Relaxed structures from a DFT study of interstitial C near the interface of Al2O3 on 4H-SiC(0001)

They can include metastable forms and reference structures, such as a clean host or a free molecule. Learned potentials proposed many of the starting structures, and made any amorphous part.

A periodic cell (Al50C76H4O81Si75, charge +1, net moment 1 μB), relaxed in r2SCAN:
286
Lattice="11.0974 0 0 -0.4268 11.0892 0 0.2194 0.2714 24.2736" pbc="T T T"
C 8.178 0.786 0.115
C 5.59 9.62 0.132
C 10.325 3.067 0.224
C 7.312 3.731 0.21
C 4.28 4.412 0.155
C 6.491 6.639 0.183
C 3.433 7.495 0.24
C 0.454 8.187 0.205
C 8.718 8.909 0.18
C 2.588 10.467 0.249
C 0.068 0.085 0.275
C 5.174 1.504 0.313
C 2.215 2.321 0.374
C 1.294 5.218 0.377
C 9.46 5.964 0.426
Si 4.741 6.16 0.702
Si 6.947 8.401 0.664
Si 6.484 0.251 0.783
Si 8.604 2.509 0.786
Si 5.607 3.256 0.837
Si 3.917 9.203 0.834
Si 9.012 10.676 0.825
Si 0.46 1.829 0.881
Si 7.726 5.435 0.886
Si 1.714 6.996 0.859
Si 0.879 9.885 0.865
Si 3.492 1.056 0.975
Si 2.64 4.038 0.995
Si 9.926 7.686 0.965
Si 10.704 4.724 1.05
C 7.013 8.459 2.545
C 4.74 6.213 2.649
C 6.466 0.282 2.721
C 8.595 2.511 2.727
C 3.894 9.191 2.718
C 9.046 10.668 2.732
C 3.477 1.037 2.828
C 0.497 1.797 2.779
C 5.599 3.264 2.755
C 2.624 4.014 2.848
C 7.725 5.464 2.786
C 1.759 6.953 2.779
C 9.903 7.698 2.825
C 0.926 9.915 2.766
C 10.714 4.729 2.885
Si 5.291 7.966 3.027
Si 7.34 10.161 3.324
Si 1.756 0.547 3.415
Si 9.873 1.3 3.386
Si 6.886 2.017 3.363
Si 3.911 2.772 3.435
Si 8.989 4.224 3.431
Si 6.007 5 3.385
Si 3.056 5.75 3.405
Si 8.182 7.197 3.36
Si 2.194 8.677 3.396
Si 10.308 9.434 3.403
Si 4.344 10.876 3.409
Si 0.909 3.502 3.46
Si 0.066 6.464 3.455
C 5.611 8.052 4.789
C 1.744 0.545 5.312
C 9.862 1.303 5.293
C 6.862 2.009 5.28
C 3.886 2.757 5.327
C 0.885 3.49 5.34
C 8.982 4.234 5.321
C 5.987 4.996 5.309
C 2.99 5.692 5.316
C 0.052 6.449 5.337
C 8.208 7.187 5.277
C 2.115 8.676 5.308
C 10.279 9.433 5.301
C 7.338 10.187 5.253
C 4.302 10.864 5.319
C 4.706 7.802 5.702
Si 6.444 0.282 5.923
Si 3.447 1.039 5.946
Si 0.463 1.772 5.95
Si 8.561 2.51 5.935
Si 5.597 3.241 5.939
Si 7.713 5.478 5.934
Si 9.894 7.696 5.934
Si 7.073 8.484 5.918
Si 0.861 9.924 5.946
Si 9.024 10.68 5.923
Si 2.58 3.962 5.958
Si 10.697 4.725 5.955
Si 1.735 6.941 5.965
Si 4.636 6.016 6.099
Si 3.686 9.273 6.09
C 6.426 0.28 7.807
C 3.439 1.035 7.833
C 0.457 1.764 7.834
C 8.551 2.508 7.824
C 5.589 3.25 7.829
C 2.592 3.982 7.846
C 10.697 4.725 7.836
C 7.714 5.477 7.814
C 1.739 6.939 7.848
C 9.847 7.698 7.811
C 6.831 8.417 7.783
C 0.881 9.901 7.835
C 8.983 10.651 7.808
C 4.706 6.158 7.935
C 3.822 9.193 7.934
Si 8.119 0.781 8.455
Si 5.156 1.523 8.452
Si 2.162 2.263 8.478
Si 10.26 2.992 8.455
Si 7.291 3.764 8.477
Si 4.295 4.438 8.524
Si 1.307 5.209 8.485
Si 9.42 5.976 8.459
Si 6.438 6.682 8.483
Si 3.425 7.43 8.525
Si 0.452 8.171 8.477
Si 8.56 8.925 8.453
Si 5.567 9.66 8.483
Si 2.557 10.432 8.532
Si 10.694 11.125 8.46
C 8.094 0.774 10.347
C 5.153 1.535 10.321
C 10.247 2.978 10.334
C 9.433 5.993 10.326
C 8.545 8.929 10.325
C 10.699 11.107 10.339
C 2.171 2.269 10.384
C 7.296 3.789 10.39
C 4.3 4.458 10.399
C 1.307 5.195 10.386
C 6.443 6.695 10.363
C 3.428 7.428 10.405
C 0.459 8.155 10.366
C 5.563 9.64 10.38
C 2.572 10.424 10.415
Si 0.446 1.752 10.928
Si 8.53 2.496 10.921
Si 8.969 10.65 10.932
Si 6.383 0.281 11.001
Si 3.463 1.061 11
Si 5.602 3.246 10.968
Si 2.591 3.987 10.995
Si 10.666 4.72 10.96
Si 4.743 6.202 10.989
Si 1.72 6.907 11.006
Si 9.832 7.713 10.979
Si 6.85 8.413 11.021
Si 3.852 9.157 10.996
Si 0.872 9.874 10.99
Si 7.766 5.532 11.057
H 0.474 1.704 12.402
O 10.564 4.674 12.541
H 4.729 6.18 12.479
O 6.16 0.322 12.626
O 8.41 2.44 12.576
O 5.59 3.18 12.633
O 9.723 7.895 12.627
O 6.89 8.285 12.616
O 3.743 9.246 12.643
O 0.853 9.666 12.628
O 9.05 10.735 12.561
O 3.615 1.151 12.669
O 2.735 4.004 12.669
O 7.985 5.7 12.683
O 1.798 6.86 12.665
Al 4.238 10.82 13.506
Al 3.972 2.886 13.611
Al 8.099 7.436 13.579
Al 9.342 4.128 13.684
Al 1.98 8.478 13.716
Al 10.168 9.434 13.717
Al 9.558 1.054 13.767
Al 6.894 2.377 13.787
Al 2.538 5.431 13.959
O 10.315 2.636 14.139
O 10.496 11.136 14.405
O 7.953 1.035 14.617
O 7.731 3.781 14.612
O 8.687 8.922 14.628
O 2.697 10.162 14.615
O 5.131 1.943 14.661
O 3.923 4.401 14.748
O 2.87 7.096 14.745
O 0.447 8.723 14.798
O 2.048 1.742 14.861
Al 1.107 11.115 14.882
O 1.247 4.582 14.977
Al 0.694 2.84 15.058
O 9.751 5.256 15.061
O 5.151 10.45 15.144
O 7.603 6.833 15.249
Al 7.924 5.153 15.751
Al 6.681 11.178 15.784
Al 0.12 5.52 15.998
Al 3.823 9.621 16.08
Al 8.138 8.392 16.232
Al 4.745 1.392 16.277
Al 4.444 4.416 16.43
Al 2.846 7.176 16.504
O 10.953 2.411 16.628
Al 0.372 8.619 16.623
O 0.592 10.71 16.61
O 0.986 6.895 16.668
O 6.237 4.4 16.764
O 4.533 8.009 16.826
O 6.405 1.383 16.907
O 2.314 8.898 16.858
O 7.367 10.019 16.902
O 3.475 11.131 17.037
O 4.06 2.796 17.148
O 9.697 8.453 17.16
O 8.885 5.084 17.33
O 3.26 5.549 17.277
Al 0.228 0.97 17.562
O 0.335 4.716 17.647
Al 6.851 2.957 17.693
O 7.29 7.452 17.721
Al 10.029 3.586 17.753
Al 1.914 10.466 17.857
O 8.528 2.635 18.087
Al 5.629 7.785 18.205
O 1.843 1.131 18.37
Al 1.87 5.194 18.406
Al 8.662 6.511 18.364
O 9.647 11.231 18.526
Al 3.277 2.143 18.587
O 0.582 9.084 18.596
Al 7.117 10.321 18.681
O 5.536 9.494 18.876
Al 9.902 9.113 18.978
O 10.633 2.617 19.223
O 2.379 3.585 19.204
Al 9.148 1.469 19.395
O 6.171 3.465 19.356
O 9.838 7.265 19.437
O 2.675 10.033 19.366
O 4.602 1.205 19.466
O 5.361 6.458 19.507
O 7.367 0.819 19.561
O 8.177 9.299 19.601
Al 4.3 10.488 19.647
O 1.689 6.451 19.683
O 8.143 5.535 19.771
Al 1.778 8.425 19.813
Al 6.485 5.122 19.928
Al 1.013 2.848 20.097
Al 5.928 2.047 20.445
O 3.392 8.143 20.568
Al 9.443 6.297 20.924
O 10.221 9.745 20.876
O 1.527 1.377 21.019
Al 4.422 6.895 21.04
O 9.627 1.181 21.199
O 0.68 4.181 21.186
Al 1.515 5.808 21.422
Al 8.555 9.2 21.38
O 4.526 10.34 21.412
Al 11.167 0.277 21.474
O 1.371 9.081 21.508
O 4.426 2.556 21.597
O 3.424 5.473 21.594
O 11.036 6.832 21.746
O 8.307 7.418 21.728
O 7.206 2.341 21.794
O 6.452 5.145 21.77
O 5.731 7.883 21.834
O 9.254 4.694 22.021
Al 3.038 9.338 22.001
O 7.304 10.36 21.962
Al 2.981 1.445 22.108
Al 8.27 0.951 22.368
Al 5.774 9.609 22.437
Al 7.66 3.959 22.511
Al 6.893 6.785 22.531
Al 0.041 8.492 22.533
Al 3.941 4.058 22.596
Al 10.849 4.195 22.73
O 2.761 10.962 23.008
O 0.431 0.415 23.128
O 3.499 8.029 23.089
O 9.458 9.192 23.065
O 2.608 2.813 23.174
O 1.238 5.246 23.223
H 5.361 1.775 23.492
H 9.726 6.274 23.611

A periodic cell (Al50C76H4O81Si75, net moment 2 μB), relaxed in r2SCAN:
286
Lattice="11.0974 0 0 -0.4268 11.0892 0 0.2194 0.2714 24.2736" pbc="T T T"
C 8.181 0.785 0.115
C 5.593 9.618 0.134
C 10.328 3.065 0.224
C 7.314 3.731 0.212
C 4.283 4.412 0.156
C 6.494 6.638 0.186
C 3.437 7.491 0.243
C 0.462 8.182 0.211
C 8.725 8.907 0.173
C 0.073 0.083 0.273
C 5.177 1.502 0.314
C 2.594 10.462 0.256
C 2.217 2.318 0.376
C 1.297 5.216 0.381
C 9.464 5.963 0.426
Si 4.743 6.161 0.72
Si 6.953 8.401 0.672
Si 6.486 0.248 0.79
Si 8.606 2.507 0.791
Si 5.609 3.255 0.842
Si 9.017 10.673 0.826
Si 0.464 1.827 0.885
Si 7.729 5.436 0.893
Si 1.722 6.993 0.872
Si 3.923 9.196 0.851
Si 0.884 9.884 0.872
Si 3.496 1.053 0.98
Si 2.644 4.035 1.001
Si 9.929 7.685 0.971
Si 10.708 4.723 1.055
C 7.027 8.461 2.539
C 6.469 0.28 2.72
C 8.597 2.51 2.727
C 4.74 6.21 2.655
C 3.898 9.183 2.727
C 9.051 10.67 2.728
C 3.48 1.034 2.829
C 0.499 1.796 2.778
C 5.601 3.262 2.756
C 2.625 4.01 2.848
C 7.728 5.464 2.787
C 1.765 6.95 2.783
C 9.911 7.698 2.824
C 0.929 9.913 2.767
C 10.717 4.728 2.887
Si 5.306 7.96 3.083
Si 7.346 10.16 3.333
Si 1.759 0.544 3.418
Si 9.877 1.299 3.388
Si 6.886 2.015 3.365
Si 3.912 2.768 3.438
Si 8.99 4.224 3.433
Si 6.007 5.003 3.392
Si 3.06 5.746 3.421
Si 8.189 7.2 3.369
Si 2.199 8.675 3.412
Si 10.31 9.435 3.408
Si 4.347 10.867 3.416
Si 0.912 3.498 3.464
Si 0.072 6.464 3.46
C 5.693 8.066 4.811
C 1.743 0.545 5.313
C 9.869 1.309 5.292
C 6.861 2.011 5.279
C 3.885 2.75 5.327
C 0.879 3.48 5.341
C 8.981 4.233 5.32
C 5.983 5.002 5.308
C 2.97 5.653 5.32
C 0.062 6.444 5.337
C 8.248 7.182 5.278
C 2.082 8.687 5.313
C 10.272 9.439 5.302
C 7.364 10.215 5.254
C 4.302 10.856 5.32
C 4.656 7.79 5.658
Si 6.447 0.276 5.915
Si 3.452 1.027 5.942
Si 0.463 1.771 5.946
Si 8.562 2.51 5.929
Si 5.596 3.25 5.933
Si 10.698 4.724 5.95
Si 7.713 5.489 5.925
Si 9.906 7.692 5.931
Si 7.078 8.488 5.875
Si 0.851 9.922 5.944
Si 9.025 10.69 5.92
Si 2.572 3.952 5.955
Si 1.744 6.936 5.956
Si 4.615 6.055 6.066
Si 3.693 9.23 6.065
C 6.425 0.279 7.803
C 3.438 1.033 7.832
C 0.456 1.763 7.834
C 8.55 2.508 7.821
C 5.589 3.249 7.826
C 2.589 3.976 7.846
C 10.697 4.724 7.834
C 7.715 5.478 7.808
C 1.74 6.938 7.845
C 9.853 7.699 7.811
C 6.841 8.42 7.765
C 0.877 9.903 7.837
C 8.986 10.654 7.808
C 4.702 6.153 7.921
C 3.814 9.194 7.925
Si 8.117 0.779 8.447
Si 5.156 1.52 8.442
Si 10.26 2.991 8.449
Si 8.555 8.923 8.44
Si 2.163 2.26 8.473
Si 7.291 3.766 8.465
Si 4.295 4.443 8.51
Si 1.309 5.209 8.476
Si 9.42 5.978 8.45
Si 6.432 6.689 8.457
Si 3.431 7.431 8.508
Si 0.455 8.171 8.471
Si 5.565 9.65 8.459
Si 2.558 10.426 8.523
Si 10.693 11.124 8.457
C 8.093 0.773 10.344
C 5.152 1.534 10.316
C 10.246 2.979 10.331
C 9.434 5.993 10.322
C 8.546 8.928 10.32
C 10.697 11.108 10.339
C 2.169 2.267 10.384
C 7.297 3.788 10.383
C 4.3 4.456 10.391
C 1.308 5.194 10.382
C 6.443 6.694 10.35
C 3.428 7.427 10.397
C 0.461 8.156 10.366
C 5.562 9.637 10.37
C 2.572 10.425 10.414
Si 0.445 1.752 10.924
Si 8.529 2.495 10.911
Si 8.967 10.648 10.923
Si 6.382 0.276 10.991
Si 3.463 1.061 10.994
Si 5.603 3.246 10.954
Si 2.593 3.987 10.985
Si 10.667 4.72 10.954
Si 7.765 5.533 11.045
Si 4.744 6.201 10.975
Si 1.723 6.907 10.997
Si 9.832 7.714 10.97
Si 6.849 8.411 11.008
Si 3.852 9.154 10.983
Si 0.873 9.876 10.984
H 0.469 1.705 12.399
O 10.568 4.673 12.537
H 4.73 6.177 12.467
O 6.159 0.318 12.62
O 8.411 2.441 12.572
O 5.597 3.183 12.623
O 9.723 7.894 12.623
O 6.89 8.281 12.608
O 3.737 9.243 12.637
O 0.85 9.672 12.628
O 9.047 10.732 12.557
O 3.619 1.156 12.669
O 2.739 4.005 12.665
O 7.988 5.694 12.677
O 1.8 6.859 12.661
Al 4.234 10.817 13.492
Al 3.989 2.897 13.593
Al 8.098 7.432 13.568
Al 9.338 4.13 13.67
Al 1.983 8.48 13.703
Al 10.16 9.435 13.705
Al 9.553 1.056 13.755
Al 6.895 2.377 13.778
Al 2.537 5.433 13.946
O 10.309 2.637 14.138
O 10.481 11.134 14.409
O 7.95 1.036 14.613
O 7.729 3.782 14.609
O 8.684 8.918 14.624
O 2.696 10.157 14.612
O 5.135 1.958 14.66
O 3.924 4.405 14.742
O 2.869 7.096 14.741
O 0.447 8.734 14.794
O 2.031 1.723 14.874
Al 1.094 11.097 14.874
O 1.249 4.576 14.973
Al 0.69 2.833 15.054
O 9.75 5.254 15.056
O 5.144 10.459 15.141
O 7.601 6.83 15.243
Al 7.928 5.152 15.745
Al 6.678 11.18 15.78
Al 0.121 5.515 15.991
Al 3.818 9.622 16.075
Al 8.134 8.389 16.226
Al 4.74 1.39 16.267
Al 4.44 4.412 16.425
Al 2.842 7.175 16.499
O 10.945 2.413 16.628
Al 0.367 8.619 16.618
O 0.583 10.699 16.609
O 0.98 6.895 16.658
O 6.232 4.398 16.765
O 4.53 8.009 16.824
O 6.4 1.383 16.905
O 2.312 8.896 16.856
O 7.361 10.017 16.897
O 3.468 11.131 17.033
O 4.054 2.793 17.144
O 9.692 8.451 17.158
O 8.885 5.088 17.326
O 3.255 5.548 17.274
Al 0.222 0.966 17.552
O 0.335 4.716 17.644
Al 6.843 2.956 17.695
O 7.284 7.45 17.716
Al 10.027 3.587 17.753
Al 1.909 10.462 17.855
O 8.522 2.641 18.088
Al 5.623 7.784 18.207
O 1.836 1.126 18.364
Al 1.869 5.19 18.407
Al 8.658 6.512 18.363
O 9.635 11.237 18.513
Al 3.272 2.136 18.583
O 0.58 9.078 18.594
Al 7.115 10.32 18.679
O 5.532 9.494 18.873
Al 9.9 9.113 18.98
O 10.629 2.622 19.225
O 2.375 3.579 19.2
Al 9.144 1.472 19.395
O 6.164 3.466 19.358
O 9.837 7.262 19.435
O 2.672 10.03 19.364
O 4.599 1.202 19.465
O 5.357 6.462 19.512
O 7.366 0.818 19.556
O 8.17 9.292 19.596
O 1.688 6.447 19.683
Al 4.298 10.485 19.652
O 8.139 5.535 19.767
Al 1.773 8.425 19.818
Al 6.481 5.124 19.934
Al 1.009 2.846 20.1
Al 5.92 2.05 20.451
O 3.388 8.142 20.571
O 10.215 9.76 20.848
Al 9.442 6.295 20.925
O 1.527 1.375 21.014
Al 4.42 6.899 21.056
O 9.625 1.185 21.198
O 0.681 4.179 21.188
Al 1.518 5.804 21.426
Al 8.561 9.201 21.379
O 4.528 10.335 21.413
Al 11.165 0.276 21.475
O 1.365 9.082 21.512
O 4.423 2.553 21.596
O 3.425 5.467 21.592
O 11.039 6.83 21.742
O 8.308 7.418 21.726
O 7.205 2.342 21.79
O 6.455 5.147 21.771
O 5.735 7.885 21.834
O 9.255 4.694 22.017
Al 3.036 9.336 22.012
O 7.308 10.36 21.959
Al 2.974 1.442 22.116
Al 8.271 0.953 22.374
Al 5.779 9.611 22.445
Al 7.661 3.959 22.517
Al 6.895 6.787 22.54
Al 3.941 4.056 22.605
Al 0.055 8.475 22.556
Al 10.85 4.197 22.736
O 2.763 10.957 23.008
O 0.438 0.42 23.124
O 3.499 8.015 23.085
O 9.474 9.191 23.052
O 2.606 2.813 23.174
O 1.241 5.249 23.223
H 5.364 1.772 23.493
H 9.727 6.272 23.611

A periodic cell (Al50C76H4O81Si75, net moment 2 μB), relaxed in r2SCAN:
286
Lattice="11.0974 0 0 -0.4268 11.0892 0 0.2194 0.2714 24.2736" pbc="T T T"
C 8.161 0.772 0.115
C 10.309 3.052 0.213
C 7.299 3.721 0.205
C 4.265 4.404 0.155
C 6.471 6.629 0.205
C 3.416 7.482 0.249
C 0.422 8.18 0.19
C 8.668 8.891 0.239
C 5.572 9.603 0.16
C 0.039 0.071 0.276
C 5.158 1.488 0.301
C 2.571 10.45 0.262
C 2.196 2.308 0.366
C 1.276 5.203 0.356
C 9.446 5.954 0.416
Si 4.725 6.153 0.734
Si 6.469 0.238 0.791
Si 8.59 2.495 0.785
Si 5.592 3.24 0.828
Si 1.687 6.981 0.834
Si 6.886 8.377 0.76
Si 8.984 10.659 0.846
Si 0.441 1.815 0.878
Si 7.716 5.425 0.89
Si 3.908 9.18 0.873
Si 0.851 9.877 0.855
Si 3.475 1.044 0.968
Si 2.623 4.026 0.989
Si 10.689 4.713 1.039
Si 9.899 7.675 0.975
C 6.455 0.271 2.713
C 8.585 2.498 2.72
C 5.589 3.239 2.737
C 4.722 6.184 2.664
C 1.73 6.928 2.735
C 6.909 8.419 2.674
C 3.875 9.172 2.749
C 0.889 9.913 2.74
C 9.009 10.648 2.749
C 3.459 1.034 2.814
C 0.477 1.783 2.774
C 2.605 3.998 2.837
C 7.72 5.451 2.777
C 9.868 7.687 2.832
C 10.702 4.715 2.87
Si 5.198 7.898 3.284
Si 2.141 8.658 3.34
Si 1.743 0.536 3.408
Si 9.855 1.283 3.391
Si 6.878 2.002 3.36
Si 3.901 2.764 3.429
Si 8.981 4.213 3.424
Si 6.008 4.965 3.37
Si 3.035 5.736 3.392
Si 0.042 6.452 3.443
Si 8.147 7.186 3.398
Si 10.287 9.423 3.411
Si 7.303 10.139 3.366
Si 4.331 10.888 3.394
Si 0.897 3.49 3.454
C 5.21 7.877 5.159
C 2.121 8.646 5.203
C 1.751 0.541 5.302
C 9.86 1.288 5.294
C 6.871 2.001 5.272
C 3.894 2.754 5.315
C 0.901 3.495 5.331
C 8.991 4.23 5.311
C 6.017 4.961 5.27
C 3.035 5.726 5.292
C 0.033 6.448 5.319
C 8.146 7.203 5.3
C 10.296 9.43 5.307
C 7.302 10.144 5.274
C 4.312 10.865 5.299
Si 3.874 9.068 5.672
Si 6.454 0.277 5.924
Si 3.456 1.026 5.938
Si 0.472 1.771 5.94
Si 8.569 2.51 5.925
Si 5.608 3.244 5.918
Si 2.611 3.999 5.934
Si 10.702 4.725 5.941
Si 7.717 5.477 5.921
Si 4.755 6.192 5.898
Si 1.735 6.94 5.92
Si 9.857 7.701 5.927
Si 6.853 8.433 5.914
Si 0.919 9.905 5.927
Si 9.005 10.652 5.921
C 3.794 8.676 7.399
C 6.504 0.355 7.813
C 3.444 1.135 7.823
C 0.475 1.784 7.828
C 8.584 2.544 7.815
C 5.623 3.252 7.81
C 2.603 4.028 7.821
C 10.696 4.729 7.824
C 7.73 5.503 7.807
C 4.777 6.132 7.8
C 1.689 6.9 7.813
C 9.866 7.719 7.809
C 6.839 8.46 7.828
C 0.941 9.919 7.832
C 9.009 10.666 7.812
C 3.997 9.668 8.33
Si 8.175 0.835 8.45
Si 5.186 1.55 8.448
Si 10.279 3.013 8.444
Si 4.338 4.454 8.443
Si 9.436 5.996 8.448
Si 3.416 7.245 8.413
Si 10.72 11.139 8.445
Si 2.175 2.333 8.457
Si 7.315 3.791 8.458
Si 1.291 5.211 8.461
Si 6.447 6.718 8.472
Si 0.483 8.19 8.465
Si 8.578 8.936 8.452
Si 5.755 9.795 8.625
Si 2.519 10.616 8.614
C 5.175 1.567 10.329
C 10.275 3.014 10.326
C 4.329 4.506 10.34
C 9.458 6.018 10.322
C 3.459 7.469 10.308
C 8.582 8.954 10.338
C 10.717 11.143 10.332
C 8.134 0.82 10.351
C 2.192 2.325 10.373
C 7.324 3.816 10.373
C 1.326 5.235 10.368
C 6.469 6.729 10.365
C 0.489 8.195 10.361
C 5.668 9.71 10.504
C 2.548 10.516 10.489
Si 0.473 1.789 10.918
Si 8.565 2.535 10.912
Si 5.625 3.294 10.937
Si 4.761 6.247 10.946
Si 3.883 9.22 10.923
Si 8.996 10.679 10.928
Si 6.436 0.355 11.05
Si 3.475 1.129 11.024
Si 2.622 4.04 10.962
Si 10.694 4.751 10.957
Si 7.79 5.553 11.047
Si 1.758 6.952 10.965
Si 9.866 7.735 10.975
Si 0.875 9.916 11.011
Si 6.902 8.435 11.068
H 0.51 1.728 12.392
H 4.701 6.231 12.437
O 10.594 4.682 12.54
O 8.437 2.474 12.572
O 5.619 3.243 12.608
O 2.783 4.056 12.643
O 1.846 6.902 12.629
O 9.758 7.891 12.631
O 3.768 9.289 12.596
O 0.834 9.683 12.648
O 9.067 10.75 12.563
O 6.202 0.465 12.683
O 3.644 1.224 12.694
O 8.024 5.683 12.682
O 6.934 8.256 12.657
Al 4.246 10.848 13.488
Al 4.044 2.957 13.58
Al 8.149 7.405 13.592
Al 9.345 4.121 13.658
Al 1.991 8.493 13.702
Al 10.178 9.435 13.715
Al 9.576 1.056 13.777
Al 6.901 2.349 13.756
Al 2.551 5.448 13.94
O 10.333 2.637 14.134
O 10.485 11.128 14.432
O 7.981 1.037 14.632
O 7.738 3.765 14.608
O 8.716 8.901 14.638
O 2.707 10.151 14.604
O 5.157 2.008 14.669
O 3.94 4.435 14.743
O 2.867 7.105 14.74
O 0.465 8.74 14.807
O 2.03 1.702 14.916
Al 1.097 11.084 14.895
O 1.266 4.575 14.969
Al 0.704 2.827 15.066
O 9.761 5.246 15.051
O 5.145 10.489 15.14
O 7.622 6.817 15.259
Al 7.938 5.132 15.74
Al 6.689 11.191 15.792
Al 0.132 5.509 15.987
Al 3.822 9.628 16.072
Al 8.142 8.383 16.233
Al 4.742 1.397 16.255
Al 4.45 4.416 16.428
Al 2.844 7.176 16.499
O 10.94 2.4 16.631
Al 0.37 8.618 16.63
O 0.582 10.686 16.63
O 0.984 6.892 16.662
O 6.239 4.399 16.771
O 4.537 8.013 16.817
O 6.398 1.382 16.911
O 2.318 8.897 16.867
O 7.36 10.012 16.903
O 3.467 11.137 17.028
O 4.058 2.796 17.143
O 9.696 8.451 17.168
O 8.891 5.069 17.323
O 3.261 5.551 17.277
Al 0.223 0.959 17.566
O 0.342 4.704 17.639
Al 6.844 2.953 17.696
O 7.285 7.447 17.725
Al 10.029 3.576 17.751
Al 1.917 10.464 17.861
O 8.521 2.631 18.093
Al 5.621 7.778 18.207
O 1.839 1.127 18.373
Al 1.873 5.185 18.408
Al 8.644 6.484 18.362
O 9.648 11.221 18.541
Al 3.28 2.133 18.579
O 0.575 9.065 18.615
Al 7.113 10.31 18.686
O 5.532 9.483 18.884
Al 9.894 9.077 18.985
O 10.63 2.606 19.221
O 2.381 3.574 19.203
Al 9.14 1.461 19.396
O 6.154 3.456 19.358
O 9.822 7.238 19.43
O 2.671 10.029 19.37
O 4.597 1.19 19.469
O 5.351 6.454 19.512
O 7.361 0.808 19.555
O 8.176 9.293 19.612
O 1.685 6.443 19.683
Al 4.297 10.472 19.667
O 8.128 5.508 19.763
Al 1.778 8.415 19.821
Al 6.468 5.113 19.937
Al 1.013 2.832 20.092
Al 5.916 2.039 20.449
O 3.395 8.142 20.567
Al 9.427 6.275 20.923
O 10.205 9.702 20.931
O 1.511 1.36 21.024
Al 4.414 6.891 21.056
O 9.608 1.163 21.193
O 0.665 4.17 21.169
Al 1.494 5.8 21.42
Al 8.518 9.18 21.403
O 4.515 10.33 21.429
Al 11.146 0.264 21.474
O 1.365 9.057 21.511
O 4.414 2.548 21.594
O 3.412 5.466 21.593
O 11.014 6.826 21.738
O 8.284 7.39 21.714
O 7.195 2.33 21.79
O 6.44 5.138 21.775
O 5.728 7.875 21.84
O 9.242 4.674 22.01
Al 3.024 9.329 22.017
O 7.272 10.354 21.962
Al 2.974 1.432 22.109
Al 8.256 0.937 22.375
Al 7.648 3.947 22.514
Al -0.007 8.502 22.52
Al 5.755 9.593 22.47
Al 3.925 4.052 22.601
Al 6.88 6.776 22.555
Al 10.836 4.174 22.72
O 2.74 10.949 23.012
O 0.373 0.379 23.126
O 3.512 8.024 23.092
O 9.376 9.151 23.102
O 2.589 2.802 23.164
O 1.223 5.222 23.204
H 5.352 1.75 23.481
H 9.72 6.273 23.602
